| Crystal | Symmetry | Case | Method | Maximum displacement of a host atom from its unrelaxed position [Å] |
|---|---|---|---|---|
| BaLa2O4 | Cmcm | Ba_i⁰ center, supercell size: 28 atoms | r²SCAN | 1.441 |
| Sr4Mg3 | P6/mmm | O_i⁰ center, supercell size: 42 atoms | r²SCAN | 0.202 |